Simulation summary

compound; space group; case; method; remark; result
α-cristobalite SiO2(101) surface with 4.9 single silanol groups per nm²; -; band of the bend of OH bonded to Hf (one mode per cell) at the reacting site after the step O-Hf(OMe)3* + H2O → O-Hf(OH)(OMe)2* + MeOH (earlier: Hf(OMe)4 monomer binds at O-H and loses OMe as MeOH), 1.6 nm² cell; r2SCAN+rVV10; "not checked against measurements; the product may have lower forms; less sure, as it couples to atoms that were held"; infrared intensity I⊥ (per cell, field perpendicular to the surface plane) 6.7 km/mol
Ir; Fm-3m; cleavage along a (111) plane decorated with O interstitials, 3.91 O per nm² or 1 per 4 primitive cells of the plane, neutral cell, cut between atomic planes 2.22 Å apart; r²SCAN; -; tensile stress across the cleavage plane when rigidly opened by 2.2 Å 2.75 GPa
A-type La2O3; -; Fe at the La position (Fe_La); HSE; -; "nearest-neighbor Fe-O distance (charge state -1) 1.95 Å; magnitude of the Fe displacement from its lattice site for defect charge -1 0.41 Å; nearest-neighbor Fe-O distance (charge state -2) 1.87 Å; magnitude of the Fe displacement from its lattice site for defect charge -2 1.04 Å; nearest-neighbor Fe-O distance (charge state -3) 1.85 Å; magnitude of the Fe displacement from its lattice site for defect charge -3 0.96 Å"
amorphous Ga-Zn mixed oxide with a molar Ga-to-Zn ratio of 1:1; -; O atom (bonded to 2 Ga and 1 Zn at 1.84 to 1.94 Å), defect-free, quenched sample 7; HSE06 on r2SCAN geometries; "such values missed their lab check; a learned potential made the glass"; NQCC C_Q for ¹⁷O 4.29 MHz
(10-10)-oriented β-Si3N4 with surface concentrations of 4.5 × 10¹⁴ NH2/cm² and 4.5 × 10¹⁴ NH/cm²; -; Al atom (bonded to 3 Cl, and to 2 N of the surface) of intact adsorbed AlCl3, coverage 0.76 per nm²; r2SCAN ΔSCF on r2SCAN+rVV10 geometries; "its lab check passed, but had no case like this; its calibration, in a metal, may not carry over"; Al 2p3/2 core ionization energy (relative to the vacuum level of the surface with no adsorbate, calibrated using one experimental peak) 78.81 eV
alpha-Al2O3; R-3c; Sc on Al's site, charge -1, spin 1/2, about C1 symmetry, nucleus: O with 4 Al at 1.85 to 1.98 Å, 3.31 Å from the atom with the most spin; r2SCAN on HSE06 geometries; -; "nuclear quadrupole coupling constant of ¹⁷O 2.20 MHz; integrated spin magnetization in the atom's Voronoi volume 0.022 electrons"
pristine anatase TiO2(101); -; "reaction Hf(NMe2)3* → Hf(NMe2)2* + NMe2* (further dissociation; following Hf(NMe2)4 → Hf(NMe2)3* + NMe2*; the grafted Hf is bonded to three O of the surface), 1.16 nm² cell"; RPBE//r2SCAN+rVV10; not checked against measurements; "kinetic barrier, largest minimum-to-TS energy rise 2.53 eV; Ea,rev (largest minimum-to-saddle rise) 2.16 eV"
4H-SiC; -; C self-interstitial complexed with Al at the Si position (C_i–Al_Si), 4H polytype, charge +3, Cs symmetry, local vibrational mode: the 3rd highest of 7 found about its light atoms; RPBE at r2SCAN's lattice; "further local modes may be missing; may lie within the host's longitudinal optical band"; vibrational frequency in the harmonic approximation 972 cm⁻¹
bilayer of GaSe-type Ga2SeTe (Te-Ga-Ga-Se from the bottom) on ZrSe2 in AbC CaaC stacking; -; sites lettered from the bottom, anions in capitals, strained to a common lattice; r2SCAN+rVV10; "not checked against measurements; rough, as the gap is nearly or fully closed"; "energy relative to AbC AbbA stacking 79.00 meV per unit cell; interlayer spacing d (between the facing atomic planes) 3.948 Å; potential step (top vacuum minus bottom vacuum) -168.6 mV"
Si–O bond cleavage in the aluminum silicate cluster model SiF3–OAl(OH)2(H2O) by F⁻ in aqueous solution; -; 3 further explicit waters, etchant at 1 mol/L, associative path; ωB97M-V/SMD//B3LYP-D4; "this method missed its lab check; includes the metal's uptake of water; the metal may hold too few waters; forms with a further bridge, which can be much lower, were left out"; "free energy of adduct intermediate IM3 with respect to the isolated reactants at 25 °C -30.1 kJ/mol; free energy ΔG of the fourth reaction intermediate referenced to infinitely separated reactants (adduct, 25 °C) -21.9 kJ/mol; ΔG(TS5, Si-O breaking) at 25 °C relative to separated reactants 0.4 kJ/mol; ΔG of the product complex vs. separated reactants (25 °C) -17.4 kJ/mol"
S-site-doped 2H-MoS2 (P63/mmc) with an atomic ratio Cl/(S + Cl) of 2.08% (7.7×10²⁰ cm⁻³); -; bulk layered crystal, periodic array of neutral dopants, at the undoped r2SCAN+rVV10 lattice, site symmetry m, no spin-orbit coupling; r2SCAN on r2SCAN+rVV10 geometries; "not checked against measurements; another form is close in energy, and other methods may prefer it"; "K electron valley energy relative to the conduction band bottom in the undoped host 0.064 eV; change on doping in the energy of the conduction valley at K relative to the band edge 0.067 eV"
a-SiO2/a-InGaZnO4 stack; -; "Ga atom (bonded to 4 O at 1.81 to 1.97 Å; 2.7 Å from the defect's centre; 3.0 Å into the amorphous InGaZnO4 from the interface) at an O vacancy with added Cl (charge +1; 2.5 Å into the amorphous InGaZnO4 from the interface) in a stack"; PBEsol ΔSCF on HSE06 geometries; "atoms' shifts narrowly missed their lab check; one small model of the interface; includes a wider rearrangement of the stack"; "Ga 2p CLS vs. the same atom with the defect absent 0.45 eV; initial-state contribution to the Ga 2p core-level shift relative to the same atom without the defect 0.51 eV; final-state component of the Ga 2p CLS vs. the same atom in the defect-free cell -0.06 eV"
am-In2O3; -; "O atom (bonded to 4 In; 2.99 Å from the defect) at an O vacancy (charge +2; the missing O was bonded to 4 In; nearest metals In at 2.1 Å, In at 2.3 Å, In at 2.6 Å, In at 2.7 Å and In at 3.3 Å)"; r²SCAN; "not checked against measurements; a learned potential made the glass; without the cell's charged background, about 0.2 eV higher per unit of positive charge; with the core hole its sign may differ"; "initial-state O 1s core-level binding energy shift relative to the O average in the defect-free film 0.23 eV; initial-state contribution to the O 1s binding energy shift, referenced to the same atom with no defect present 0.14 eV"
amorphous In-Ga-Zn oxide (In:Ga:Zn = 1:2:1); -; "Ga atom (bonded to 4 O; 3.66 Å from the defect) at an O vacancy holding one H (charge +1; as H on metal; the missing O was bonded to 2 Ga and 1 Zn; nearest metals Ga at 1.6 Å, Zn at 2.6 Å, Ga at 2.7 Å, Ga at 2.9 Å and Ga at 3.1 Å)"; r²SCAN; "such values missed their lab check; a learned potential made the glass"; "quadrupole interaction constant C_Q of the ⁷¹Ga nucleus -21.0 MHz; asymmetry ηQ of the quadrupole coupling tensor 0.71"
transition state for conversion of Si(OCH3)4 and CH3CH2OH into Si(OCH2CH3)(OCH3)3 and CH3OH by homogeneous vapor-phase protonolysis; -; singlet path; ωB97X-D3(BJ); -; "unsigned imaginary frequency νi 827 cm⁻¹; total Hirshfeld charge of the reactant 1 fragment -0.15 e"
GaN(10-10) with NH2 and H coadsorbed one per site on all first-layer Ga and N atoms respectively; -; band of the symmetric N-H stretch of weakly hydrogen-bonded NH2 bonded to Ga (2 modes per cell) at the reacting site before the step N-H* + SiMe3(NMe2) → N-SiMe3* + HNMe2, 1.0 nm² cell; r2SCAN+rVV10; not checked against measurements; infrared intensity I⊥ (per cell, field perpendicular to the surface plane) 0.0 km/mol
AlTa2C; P63/mmc; La diffusion by exchange with a vacancy, on Al's site, paired with a vacancy of Al; r²SCAN; "not checked against measurements; an upper bound; activation energies built on it missed their lab check"; "migration energy in the (001) plane 1.29 eV; highest transition-state energy among the impurity hops, referenced to the ground-state impurity–vacancy complex 0.24 eV"
luzonite AlGa3As4; -; interstitial H (H_i), an ordered alloy; r2SCAN with HSE06 band edges; "a lower state may be missing; such peaks were too low in GaN"; Eem (radiative e⁻ capture, initial charge 0) 0.86 eV
Mo; Im-3m; W-F complex (substitutional W and off-center substitutional F on two Mo sites), 108-site supercell, 3.44 Å apart, on lattice sites 2.73 Å apart, sharing no host neighbours, F beside 5 Mo; r²SCAN; -; "excess relaxation volume of the pair over the two separated defects combined -0.1 Å^3; greatest distance moved by a host atom 0.08 Å; q_Bader(W) -0.12 e; nearest W–Mo separation 2.72 Å; displacement of W from the ideal lattice site 0.01 Å; q_Bader(F) -0.79 e"
interstitial O in a stack of amorphous Al2O3 sandwiched between TiN(001) electrodes; -; 2.1 Å inside the electrode from interface 1, 8.6×10¹³ per cm²; r²SCAN; "one site in one model; the defect moves or rebonds away from this site; includes a wider rearrangement of the stack; not checked against measurements"; formation energy at the metal gate Fermi level, chemical potential from O2 molecules -0.37 eV
amorphous In-Ga mixed oxide with a molar In-to-Ga ratio of 1:2; -; "H atom (neighbours Ga at 1.62 Å (which has 3 O), Ga at 1.79 Å (4 O); nearest O at 2.60 and 2.60 Å) at an O vacancy holding one H (charge -1; as H on metal; the missing O was bonded to 1 In and 3 Ga; nearest metals Ga at 1.4 Å, Ga at 2.0 Å, Ga at 2.3 Å, In at 3.1 Å and Ga at 3.3 Å)"; r²SCAN; "such values missed their lab check, which had only other elements; a learned potential made the glass; metals trap two of the electrons, and in HSE06 such forms are almost never as stable as charge +1"; "C_Q(²H) 0.094 MHz; asymmetry ηQ of the quadrupole coupling tensor 0.11"
a-In–Ga–Zn–O with cation ratio In:Ga:Zn = 4:1:1; -; "O atom (bonded to 2 In and 1 Ga; 3.35 Å from the defect) at an O vacancy holding one H (charge +1; as H on metal; the missing O was bonded to 3 In; nearest metals In at 2.1 Å, In at 2.2 Å, In at 2.2 Å, In at 3.0 Å and In at 3.5 Å)"; r²SCAN; "such values missed their lab check; a learned potential made the glass"; "NQCC C_Q for ¹⁷O 5.83 MHz; asymmetry ηQ of the quadrupole coupling tensor 0.43"
aqueous reaction H4F2N2Si2 (SMILES F[Si]1(F)N[SiH2]N1) + H2O → SiF2(OH)(NHSiH2NH2); -; undissociated molecules at 1 mol/L in pure water, no explicit solvent; r2SCAN-D4/SMD//B3LYP-D4; checked against only a few measurements; free energy of reaction ΔGr (T = 25 °C) -105.7 kJ/mol
gas-phase oxidative addition Rh(C2H4)2(acac) + CH3CH2I ⟶ Rh(C2H4)2(C2H5)I(acac); -; acac: acetylacetonate; ωB97M-V//ωB97X-D3(BJ); -; "κ_Eckart (highest TS, 100 °C) 1.1; κ_Eckart (highest TS, 200 °C) 1.1; κ_Eckart (highest TS, 300 °C) 1; κ_Eckart (highest TS, 400 °C) 1"
bare Cu(111); -; "C atom (bonded to H and 2 C, and to Cu of the surface; one of 3 alike) of intact adsorbed (1,3-cyclohexadiene)(methylcyclopentadienyl)iridium, coverage 0.67 per nm²"; r2SCAN on r2SCAN+rVV10 geometries; partly dissociated, with a bond stretched by over 18%; "Bader effective charge of carbon in the ground state -0.12 e; q_Bader(C) with the core hole (hole charge included) -1.23 e; number of electrons gained by the adsorbate on core-hole formation from Bader analysis, which overestimates the charge transfer 0.79; difference between the highest and lowest initial-state C 1s shifts of like atoms 0.36 eV"
a regular Si-N bond near the interface of Si3N4 on the polar faces of Al0.25Ga0.75N; -; 1.1 Å into the amorphous Si3N4 from interface 2, the N face, (000-1), of Al0.25Ga0.75N against Si3N4, total charge 0, reaction: Si-N + H2O → Si-OH + H-N; HISS; "one path at one site in one model; the bonds that change differ from those named; an end point may not be fully relaxed; may include a change elsewhere in the stack; more than one step, with one saddle converged; the path dips below its end; not checked against measurements"; reverse reaction barrier 2.36 eV
zinc-blende InP; -; P-on-In antisite defect complexed with Be at the In position (P_In–Be_In), charge +1, Cs symmetry, local vibrational mode: the 3rd highest of 14 found about its light atoms; PBEsol at r2SCAN's lattice; "further local modes may be missing; the cell may be too small"; ω_harm (64-site cell, 1 k-point) 375 cm⁻¹
GeSi3; P-4m2; I at the Ge position (I_Ge), an ordered alloy; DD-RSH-CAM; this method missed its lab check; transition level ε(0/+1) measured down from the CBM 0.06 eV
amorphous In-Ga mixed oxide with a molar In-to-Ga ratio of 2:1; -; "O atom (bonded to 4 In; 3.76 Å from the defect) at an O vacancy (charge 0; the missing O was bonded to 2 In and 1 Ga; nearest metals In at 1.7 Å, In at 1.9 Å, Ga at 2.0 Å, In at 3.6 Å and In at 3.8 Å)"; LAK on r2SCAN geometries; "such values missed their lab check; a learned potential made the glass"; NQCC C_Q for ¹⁷O 2.93 MHz
a-In–Ga–Zn–O with cation ratio In:Ga:Zn = 1:3:2; -; "In atom (bonded to 6 O; 2.72 Å from the defect) at an O vacancy (charge +2; the missing O was bonded to 1 In, 2 Ga and 1 Zn; nearest metals In at 2.0 Å, Ga at 2.3 Å, Zn at 2.4 Å, Ga at 2.4 Å and In at 2.7 Å)"; HSE06 on r2SCAN geometries; "such values missed their lab check, which had only other elements; a learned potential made the glass; includes a lasting rearrangement of the glass"; C_Q(¹¹⁵In) 307 MHz
the reaction H2O* → OH* + H* on Ru(10-15) precovered with 2.2 tmm per nm²; -; 1.35 nm² cell, tmm: trimethylenemethane; r2SCAN+rVV10//rev-vdW-DF2; "the same calculation in rev-vdW-DF2 missed its lab check on clean surfaces' barriers; the layer has a lower arrangement that the search missed; counts from the reactant's rearranged layer; the search may have missed a lower arrangement of the layer"; ΔΔE_TS (covered − clean, each vs. gas phase) 0.45 eV
reaction Al(CH3)3* → Al(CH3)2* + CH3* on Al/Ni-terminated NiAl(110) precovered with 7.5 CH3 per nm²; -; 0.94 nm² cell; harmonic transition-state theory on optB88-vdW//rev-vdW-DF2; "the same calculation in rev-vdW-DF2 missed its lab check on clean surfaces' barriers; the layer rearranges into a higher form than its reference, and a lower one may exist; an adsorbed state may be short-lived; the layer rearranges into a lower form than its reference; the layer has a lower arrangement that the search missed; the barrier may be too high, as the path starts above the reactants' lowest state; the saddle has no imaginary mode on a rigid slab"; common logarithm of the rate constant of the back reaction in s⁻¹ per site, at 300 °C and unit coverages 3.7